DFT results

Calculations on calcium fluorotitanate (CaTiF6) (Fm-3m, No. 225) with HSE06 hybrid DFT yield a high-frequency dielectric constant of 1.97, an index of refraction (n) of 1.40, a n_max − n_min of 0.000, a below-gap reflectance of 0.028 and an electronic polarizability of 8.15 Å³ per formula unit.
With r2SCAN meta-GGA, we obtain for CuGa3As2Te2 (P-4m2, No. 115) a rate of change of band-gap energy with temperature at 300 K of -0.27 meV/K, a zero-point renormalization of the band gap of -42 meV, a band gap renormalization at 300 K of -96 meV, a temperature-induced bandgap shift from 0 K to 300 K of -54 meV and a directionally averaged high-frequency permittivity of 12.20.
With r²SCAN+rVV10, we obtain for BaZnOTe (P6_3mc, No. 186) (remark: without LO-TO splitting) an ω_max(Γ) of 578 1/cm.
Calculations on free holes in AuInSnS3 (Cmcm, No. 63) with HSE06 with spin–orbit coupling yield a S (600 K, doping 1e+18 cm⁻³) of 554 uV/K, a S (600 K, doping 1e+19 cm⁻³) of 357 uV/K, a S (600 K, doping 1e+20 cm⁻³) of 170 uV/K and a S (600 K, doping 1e+21 cm⁻³) of 55 uV/K.
With r2SCAN meta-GGA, we obtain for CaPd5Si2 (Immm, No. 71) a median phonon energy weighted by contribution to the resistivity at 77 K of 10 meV.
With r²SCAN+rVV10, we obtain for Al3AsSe3 (Cm) an E_form of -0.9 eV atom⁻¹.
Calculations on Cd2SnSiAs4 (I-4, No. 82) with r²SCAN+rVV10 and r²SCAN yield a ν of the strongest IR band of 377 1/cm, an intensity of the strongest infrared line of 570 km/mol, a summed IR intensity ΣI_IR of 1635 km/mol and a highest polar longitudinal optical phonon frequency of 385 1/cm.
Calculations on conduction electrons in B20 PdAl with HSE06 with spin–orbit coupling yield a S (900 K, doping 1e+18 cm⁻³) of 33 uV/K, a S (900 K, doping 1e+19 cm⁻³) of 33 uV/K, a S (900 K, doping 1e+20 cm⁻³) of 33 uV/K and a S (900 K, doping 1e+21 cm⁻³) of 28 uV/K.